Computed values

Q: What does DFT-PBEsol give for a neutral titanium-on-aluminum antisite in Ti5Ru4Al in #123 (40-atom host supercell)?
A: The density of states within about 0.4 eV of the Fermi energy is 0.470 states/eV per atom.

Q: What does WC give for neutral interstitial oxygen in Hf5Si4 in #162 (54-atom host supercell)?
A: The density of states within about 0.4 eV of the Fermi energy is 0.446 states/eV per atom.

Q: What does DFT-PBEsol give for a neutral missing lanthanum atom in CaLa2Zn in #123 (32-atom host supercell)?
A: The density of states within about 0.4 eV of the Fermi energy is 1.237 states/eV per atom.

Task: estimate the DFT-PBEsol result for HfSeH2 in #166.
Answer: directionally averaged hole effective mass (harmonic mean) 0.701 m_0

Task: estimate the hybrid DFT (HSE06) result for a neutral missing gadolinium atom (5-fold site) in Gd2Cl3 (gadolinium sesquichloride) in #12 (30-atom supercell, Cl-rich conditions) (remark: doubtful: it includes the strain energy of another functional's geometry).
Answer: E_form -3.6 eV

Task: estimate the DFT-PBEsol result for MgScZnIn in #216.
Answer: lowest q = 0 optical phonon frequency ν_opt (minus sign if imaginary) 113.0 cm⁻¹

Q: What does hybrid DFT (HSE06) give for chlorine replacing selenium (next to 3 Pd) in PtPd2Te4Se2 in #8 (site fraction 1/6) (remark: doubtful: the average over energy may be far from the value at the Fermi level itself, and can even change the other way)?
A: The density of states within about 0.4 eV of the Fermi energy is 0.267 states/eV per atom.

Q: What does DFT (LDA) give for Rh substituting for Sn in rock-salt SnSe in Fm-3m (1 in 27) (remark: doubtful: it includes the strain energy of another functional's geometry)?
A: The substitutional energy is 2.5 eV.

Q: What does DFT (r2SCAN) give for Cu2NiIn in #63?
A: The ρ is 9.332 g/cm3, the mean nearest-neighbour distance is 2.551 Å, the lattice parameter a is 5.279 Å, the lattice constant b is 9.421 Å, the unit cell dimension c is 4.302 Å and the mean interatomic distance between copper and its 12 nearest neighbouring atoms is 2.659 Å.

Task: estimate the HISS result for the (010) face of TiTa5 in #11 (9.2 Å thin film) (remark: doubtful: it includes the strain energy of another functional's geometry).
Answer: specific surface energy 2.7 J/m^2

Task: estimate the DFT-PBEsol result for the (110) face of Ta5Rh in #123 (4.6 Å thin film).
Answer: work function Φ 4.5 eV

Task: estimate the rev-vdW-DF2 result for the (110) face of Cs2RbGaF6 in #225 (9.7 Å thin film).
Answer: electron affinity 2.3 eV

Task: estimate the DFT-PBEsol result for the (100) face of CaAg2Ga2 in #129 (6.4 Å thin film) (remark: doubtful).
Answer: density of states within about 0.2 eV of the Fermi energy 0.462 states/eV per atom

Q: What does DFT-PBEsol give for a neutral Ta vacancy (site 1 of 2) in Ta3WMo4 in P4/mmm (32-atom cell, from the pure elements)?
A: The E_form is 5.1 eV.

Q: What does MACE-MPA-0 (machine-learned potential) give for a neutral sulfur-on-arsenic antisite (site 1 of 2) in Y8SiAs4S3 in #166 (32-atom supercell, elemental reference states)?
A: The E_form is -0.9 eV.

Task: estimate the SevenNet-l3i5 (machine-learned potential) result for Ga2Al6P6BiSb in #8.
Answer: transverse sound velocity vt of the polycrystalline aggregate 2.860 km/s and Debye temperature ΘD from the average sound velocity 333.6 K